DLPNO-CCSD(T)/CBS//B3LYP-D4 plus ωB97M-V/SMD solvation gives HF-induced Si–Si bond scission in the silicon model cluster SiH2(OH)–SiF3 in the aqueous phase (associative pathway, 3 additional explicit waters, etchant concentration 1 mol/L) (remark: this method missed its lab check) a G(product complex) − G(separated reactants) at 25 °C of -107.8 kJ/mol.

r²SCAN-D4/SMD//B3LYP-D4 gives the aqueous cleavage of the Si-Si bond of Si(SiH3)2(OH)-SiH3 (a cluster model of silicon) by water (4 further explicit waters, in pure water, associative path) (remark: this method missed its lab check) a G(product complex) − G(separated reactants) at 25 °C of -65.3 kJ/mol.

LC-ωPBE-D3(BJ)/SMD//B3LYP-D4 predicts that Ge–H cleavage of Ge(OH)3-H by F⁻ (in water) (associative pathway, 3 additional explicit waters, etchant concentration 1 mol/L) (remark: this method missed its lab check) has a G(product complex) − G(separated reactants) at 25 °C of 7.4 kJ/mol.

ωB97M-V/C-PCM//B3LYP-D4 gives the aqueous-phase HCl attack that cleaves the Sn–O bond of the Sn-silicate model cluster Sn(OH)3-OSi(OH)3 (with 3 extra waters treated explicitly, 1 mol L⁻¹ preassembled etchant, metal first coordinates the incoming group) (remark: this method missed its lab check; includes the metal's uptake of water; the metal may hold too few waters; forms with a further bridge, which can be much lower, were left out) a G(product complex) − G(separated reactants) at 25 °C of -79.8 kJ/mol.

r²SCAN-D4/SMD//B3LYP-D4 predicts that the aqueous cleavage of the Si-O bond of Si(NHSiH3)2(OH)-OSiH3 (a cluster model of silicon oxynitride) by water (helped by H3PO4) (3 further explicit waters, etchant at 1 mol/L, associative path) (remark: this method missed its lab check) has a G(product complex) − G(separated reactants) at 25 °C of 27.1 kJ/mol.

DLPNO-CCSD(T)/CBS//B3LYP-D4 plus ωB97M-V/SMD solvation gives the aqueous cleavage of the Si-Si bond of Si(SiH3)(CH3)(OH)-SiH3 (a cluster model of silicon with carbon) by F⁻ (associative pathway, 3 additional explicit waters, etchant concentration 1 mol/L) (remark: this method missed its lab check) a G(product complex) − G(separated reactants) at 25 °C of -62.2 kJ/mol.

ωB97M-V/C-PCM//B3LYP-D4 predicts that H3PO4-assisted hydrolysis of the Si–N bond in the SiCN cluster model Si(CH3)2(NH2)-NHSiH3 in aqueous solution (associative pathway, 3 additional explicit waters, etchant concentration 1 mol/L) (remark: this method missed its lab check) has a G(product complex) − G(separated reactants) at 25 °C of -23.8 kJ/mol.

r²SCAN-D4/SMD//B3LYP-D4 gives the H2PO4⁻-assisted reaction Si(OSiH3)F2-OSiH3 + H2O (aq, Si-O cleavage, SiO2 cluster model) (associative pathway, 3 additional explicit waters, etchant concentration 1 mol/L) (remark: this method missed its lab check) a G(product complex) − G(separated reactants) at 25 °C of 17.7 kJ/mol.

ωB97M-V/C-PCM//B3LYP-D4 gives Si–N bond cleavage in the silicon nitride cluster model Si(NHSiH3)3-NH2 by HF with H3PO4 in aqueous solution (3 additional explicit water molecules, 1 M preassociated etchant, associative pathway) (remark: this method missed its lab check) a G(product complex) − G(separated reactants) at 25 °C of -69.9 kJ/mol.

ωB97M-V/SMD//B3LYP-D4 predicts that the cleavage of the Si–Ge bond by aqueous F⁻ in the SiH3-GeH3 cluster model of SiGe (associative pathway, 3 additional explicit waters, etchant concentration 1 mol/L) (remark: this method missed its lab check) has a G(product complex) − G(separated reactants) at 25 °C of -27.5 kJ/mol.

PBE0-D3(BJ)/SMD//B3LYP-D4 gives the aqueous cleavage of the Si-N bond of SiCl(OH)2-NHSiH3 (a cluster model of nitride with leftover Cl) by H3PO4 (associative pathway, 3 additional explicit waters, etchant concentration 1 mol/L) (remark: this method missed its lab check) a G(product complex) − G(separated reactants) at 25 °C of -36.7 kJ/mol.

ωB97M-V/SMD//B3LYP-D4 gives Si–C bond scission by water in the low-k SiOCH cluster model SiF3–CH3 under aqueous conditions (model with 4 extra explicit waters, reacting associatively in pure water) (remark: this method missed its lab check) a G(product complex) − G(separated reactants) at 25 °C of -58.5 kJ/mol.

ωB97M-V/C-PCM//B3LYP-D4 predicts that the aqueous cleavage of the Si-Si bond of Si(OSiH3)3-SiH3 (a cluster model of silicon under its native oxide) by HF (associative pathway, 3 additional explicit waters, etchant concentration 1 mol/L) (remark: this method missed its lab check) has a G(product complex) − G(separated reactants) at 25 °C of -94.9 kJ/mol.

ωB97M-V/SMD//B3LYP-D4 gives HCl-induced splitting of InCl2(H2O)-PH2 (InP model cluster) at its In–P bond under aqueous conditions (with 3 extra waters treated explicitly, 1 mol L⁻¹ preassembled etchant, metal first coordinates the incoming group) (remark: this method missed its lab check; includes the metal's uptake of water; the metal may hold too few waters) a G(product complex) − G(separated reactants) at 25 °C of -36.7 kJ/mol.

ωB97M-V/C-PCM//B3LYP-D4 gives Ge–Si bond cleavage in Ge(SiH3)(OH)2-SiH3 (SiGe cluster model) by HF2⁻ and NH4⁺ in aqueous solution (3 additional explicit water molecules, 1 M preassociated etchant, associative pathway) (remark: this method missed its lab check) a G(product complex) − G(separated reactants) at 25 °C of -30.9 kJ/mol.

r²SCAN-D4/SMD//B3LYP-D4 gives aqueous In-P scission with HF2⁻ as the etching species (In(OH)2(H2O)-PH2 cluster for InP) (3 additional explicit H₂O, etchant at 1 mol L⁻¹, path starting with binding of the new group at the metal center) (remark: this method missed its lab check; includes the metal's uptake of water; the metal may hold too few waters) a G(product complex) − G(separated reactants) at 25 °C of -9.1 kJ/mol.

PBE0-D3(BJ)/SMD//B3LYP-D4 gives H3PO4-promoted Si–N hydrolysis of the silicon nitride model cluster Si(NH2)3-NHSi(OH)3 in water (associative pathway, 3 additional explicit waters, etchant concentration 1 mol/L) (remark: this method missed its lab check) a G(product complex) − G(separated reactants) at 25 °C of -109.2 kJ/mol.

ωB97M-V/SMD//B3LYP-D4 gives the Al-O bond-breaking step in the wet etch of Al(OH)2(H2O)-OSi(OH)3 (cluster model of Al silicate) by aqueous HF with H3O⁺ (with 3 extra waters treated explicitly, 1 mol L⁻¹ preassembled etchant, metal first coordinates the incoming group) (remark: this method missed its lab check; includes the metal's uptake of water; the metal may hold too few waters; forms with a further bridge, which can be much lower, were left out) a G(product complex) − G(separated reactants) at 25 °C of -41.6 kJ/mol.

r²SCAN-D4/SMD//B3LYP-D4 gives aqueous Si-N scission with HF2⁻ as the etching species (Si(NH2)3-NHBH2 cluster for SiBN) (associative pathway, 3 additional explicit waters, etchant concentration 1 mol/L) (remark: this method missed its lab check) a G(product complex) − G(separated reactants) at 25 °C of -59.0 kJ/mol.

r²SCAN-D4/SMD//B3LYP-D4 gives the cleavage of the Ge–Ge bond in the Ge cluster model GeH(OH)2-GeH3 by aqueous HF2⁻ (associative pathway, 3 additional explicit waters, etchant concentration 1 mol/L) (remark: this method missed its lab check) a G(product complex) − G(separated reactants) at 25 °C of -15.0 kJ/mol.

r²SCAN-D4/SMD//B3LYP-D4 predicts that Ge–H bond rupture by F⁻(aq) in the Ge model cluster Ge(GeH3)(OH)2–H (associative pathway, 3 additional explicit waters, etchant concentration 1 mol/L) (remark: this method missed its lab check) has a G(product complex) − G(separated reactants) at 25 °C of 2.0 kJ/mol.

ωB97M-V/SMD//B3LYP-D4 predicts that the aqueous cleavage of the Ge-Si bond of Ge(SiH3)(OH)2-SiH3 (a cluster model of SiGe) by F⁻ with NH4⁺ (3 further explicit waters, etchant at 1 mol/L, its parts already together, associative path) (remark: this method missed its lab check) has a G(product complex) − G(separated reactants) at 25 °C of -3.4 kJ/mol.

r²SCAN-D4/SMD//B3LYP-D4 gives aqueous Zr-O scission with the HF/H3O⁺ pair as the etchant (ZrF3-OZr(OH)3 cluster for ZrO2) (with 3 extra waters treated explicitly, 1 mol L⁻¹ preassembled etchant, metal first coordinates the incoming group) (remark: this method missed its lab check; includes the metal's uptake of water; the metal may hold too few waters; forms with a further bridge, which can be much lower, were left out) a G(product complex) − G(separated reactants) at 25 °C of -153.5 kJ/mol.

ωB97M-V/SMD//B3LYP-D4 predicts that hydrolytic scission by liquid water of the silicon–nitrogen bond in SiH2(NH2)-NHSiH3 (a cluster representing hydrogen-rich nitride or polysilazane) (model with 3 extra explicit waters, reacting associatively in pure water) (remark: this method missed its lab check) has a G(product complex) − G(separated reactants) at 25 °C of -35.1 kJ/mol.

ωB97M-V/C-PCM//B3LYP-D4 predicts that NH3-induced splitting of Ti(OH)3-OTi(OH)3 (TiO2 model cluster) at its Ti–O bond under aqueous conditions (3 additional explicit H₂O, etchant at 1 mol L⁻¹, path starting with binding of the new group at the metal center) (remark: this method missed its lab check; includes the metal's uptake of water; the metal may hold too few waters; forms with a further bridge, which can be much lower, were left out) has a G(product complex) − G(separated reactants) at 25 °C of 32.6 kJ/mol.

ωB97M-V/C-PCM//B3LYP-D4 gives the aqueous cleavage of the Si-Ge bond of Si(GeH3)2(OH)-GeH3 (a cluster model of SiGe) by water (3 further explicit waters, in pure water, associative path) (remark: this method missed its lab check) a G(product complex) − G(separated reactants) at 25 °C of -59.0 kJ/mol.

r²SCAN-D4/SMD//B3LYP-D4 predicts that the aqueous cleavage of the Si-Si bond of Si(OH)3-SiH3 (a cluster model of silicon) by F⁻ (2 further explicit waters, etchant at 1 mol/L, associative path) (remark: this method missed its lab check) has a G(product complex) − G(separated reactants) at 25 °C of -93.2 kJ/mol.

ωB97M-V/SMD//B3LYP-D4 gives the wet-etch step in which aqueous HF2⁻ cleaves the Si-Si dimer bond of SiF-Si on the H-capped nine-atom Si(100) cage representing silicon (associative pathway, 3 additional explicit waters, etchant concentration 1 mol/L) (remark: this method missed its lab check) a G(product complex) − G(separated reactants) at 25 °C of -111.7 kJ/mol.

LC-ωPBE-D3(BJ)/SMD//B3LYP-D4 gives the bond-breaking attack of water aided by ethylenediamine on the Si–Si bond of the Si model cluster SiH(SiH3)2-SiH3 in aqueous solution (associative pathway, 3 additional explicit waters, etchant concentration 1 mol/L) (remark: this method missed its lab check) a G(product complex) − G(separated reactants) at 25 °C of -25.3 kJ/mol.

PBE0-D3(BJ)/SMD//B3LYP-D4 predicts that the oxidative attack of aqueous HO2⁻ on the Ge–Si bond of the Ge(SiH3)2(OH)–SiH3 cluster model of SiGe (stepwise oxidation mechanism, 3 additional explicit waters, etchant concentration 1 mol/L) (remark: this method missed its lab check) has a G(product complex) − G(separated reactants) at 25 °C of -424.8 kJ/mol.

ωB97M-V/SMD//B3LYP-D4 gives breaking of the Si–O bond in the SiO2 model compound Si(OH)2F-OSi(OH)3 by ethanoic acid under aqueous conditions (associative pathway, 3 additional explicit waters, etchant concentration 1 mol/L) (remark: this method missed its lab check) a G(product complex) − G(separated reactants) at 25 °C of 41.7 kJ/mol.

DLPNO-CCSD(T)/CBS//B3LYP-D4 plus ωB97M-V/SMD solvation predicts that Si-Si bond cleavage in SiH2(OH)-SiH2OH (a cluster model of silicon) by OH⁻ in aqueous solution (associative pathway, 3 additional explicit waters, etchant concentration 1 mol/L) (remark: this method missed its lab check) has a G(product complex) − G(separated reactants) at 25 °C of -140.8 kJ/mol.